beta-Ga2O3 in C2/m, Cu substitutional on Ga (Cu(Ga)), charge -1, spin 1/2, on the Ga site with 6 O at a mean 2.00 Å, about C1 symmetry, nucleus: O with 3 Ga at 1.84 to 2.02 Å and 1 Cu at 2.21 Å, 2.21 Å from the atom with the most spin
functional: r2SCAN on HSE06 geometries
remark: the sign means little, as η is near 1
quadrupole coupling eQVzz/h of ¹⁷O: 3.17 MHz

quartz (O2Si) in P3221, Pt substitutional on Si (Pt(Si)), charge +1, spin 1/2, about C2 symmetry, nucleus: O with 2 Si at 1.60 to 1.61 Å, 4.27 Å from the atom with the most spin, mean of 2 alike
functional: r2SCAN on HSE06 geometries
remark: the ground state is unsure
quadrupole coupling eQVzz/h of ¹⁷O: -4.78 MHz
net spin on the atom (in its Voronoi cell): 0.018 electrons

alpha-Al2O3, In substitutional on Al (In(Al)), charge -1, spin 1/2, about C3 symmetry, nucleus: O with 4 Al at 1.80 to 2.03 Å, 4.23 Å from the atom with the most spin, mean of 3 alike
functional: HSE06
remark: this charge is never the stable one; the sign means little, as η is near 1
quadrupole coupling eQVzz/h of ¹⁷O: -2.27 MHz
field-gradient asymmetry η: 0.90

monoclinic HfO2, pair made of an Al substitutional on Hf and F in an interstitial position (Al(Hf)–F(i)), charge -1, spin 1/2, about C1 symmetry, nucleus: O with 3 Hf at 2.06 to 2.13 Å, 2.49 Å from the atom with the most spin
functional: HSE06
remark: this charge is never the stable one; the sign means little, as η is near 1
quadrupole coupling eQVzz/h of ¹⁷O: -1.08 MHz
field-gradient asymmetry η: 0.97

hafnon (HfO4Si), oxygen divacancy (V(O)–V(O)), charge +1, spin 1/2, about C2v symmetry, nucleus: O with 1 Si at 1.63 Å and 2 Hf at 2.14 to 2.22 Å, 3.51 Å from the atom with the most spin, mean of 4 alike
functional: r2SCAN on HSE06 geometries
quadrupole coupling eQVzz/h of ¹⁷O: -2.36 MHz
net spin on the atom (in its Voronoi cell): 0.020 electrons

anatase TiO2 in I41/amd, Y on Ti's site, charge +1, spin 1, about D2d symmetry, nucleus: O with 2 Ti at 2.13 to 2.14 Å and 1 Y at 2.33 Å, with the most spin, mean of 2 alike
functional: r2SCAN on HSE06 geometries
remark: a lower, rearranged state exists
quadrupole coupling eQVzz/h of ¹⁷O: -13.7 MHz
net spin on the atom (in its Voronoi cell): 0.842 electrons

zincite (OZn), Ag substitutional on Zn (Ag(Zn)), charge 0, spin 1/2, about C3v symmetry, nucleus: O with 4 Zn at 1.97 Å, 4.96 Å from the atom with the most spin, mean of 3 alike
functional: r2SCAN on HSE06 geometries
quadrupole coupling eQVzz/h of ¹⁷O: -0.19 MHz
net spin on the atom (in its Voronoi cell): 0.014 electrons

bixbyite O3Y2, vacancy on the Y sublattice (V(Y)), charge +2, spin 3/2, on the Y site with 6 O at a mean 2.28 Å, about C2 symmetry, nucleus: O with 3 Y at 2.17 to 2.23 Å, 3.13 Å from the atom with the most spin, mean of 2 alike
functional: r2SCAN on HSE06 geometries
remark: the state is in doubt; the ground state is unsure
quadrupole coupling eQVzz/h of ¹⁷O: 1.48 MHz
net spin on the atom (in its Voronoi cell): 0.103 electrons

monoclinic O2Zr in P21/c, N in an interstitial position (N(i)), charge -2, spin 1/2, about C1 symmetry, nucleus: O with 4 Zr at 2.11 to 2.27 Å, 2.67 Å from the atom with the most spin
functional: r2SCAN on HSE06 geometries
remark: this charge is never the stable one
quadrupole coupling eQVzz/h of ¹⁷O: -0.89 MHz
net spin on the atom (in its Voronoi cell): 0.014 electrons

4H-CSi in P63mc, pair made of a B substitutional on C and O in an interstitial position (B(C)–O(i)), 4H polytype, charge +2, spin 1/2, on the quasi-cubic site of C, about Cs symmetry, nucleus: O with 1 B at 1.32 Å and 2 Si at 1.80 to 1.83 Å, part of the defect, 1.32 Å from the atom with the most spin
functional: r2SCAN on HSE06 geometries
quadrupole coupling eQVzz/h of ¹⁷O: 6.08 MHz
net spin on the atom (in its Voronoi cell): 0.112 electrons

indium gallium zinc oxide (InGaZnO4) in P2/m, pair made of a Sn substitutional on Ga and a vacancy on the Ga sublattice (Sn(Ga)–V(Ga)), Ga and Zn ordered in rows, charge -1, spin 1/2, about C1 symmetry, nucleus: O with 2 Ga at 1.88 to 2.21 Å and 2 Zn at 1.98 to 1.99 Å, 2.55 Å from the atom with the most spin
functional: HSE06
remark: this charge is never the stable one; the sign means little, as η is near 1
quadrupole coupling eQVzz/h of ¹⁷O: -3.20 MHz
field-gradient asymmetry η: 0.92

MgO in Fm-3m, vacancy of Mg next to interstitial H, charge +1, spin 1, about Cs symmetry, nucleus: O with 5 Mg at 2.12 to 2.24 Å, with the most spin
functional: r2SCAN on HSE06 geometries
remark: HSE06, which gave the structure, may spread the hole too far
quadrupole coupling eQVzz/h of ¹⁷O: -10.9 MHz
net spin on the atom (in its Voronoi cell): 0.609 electrons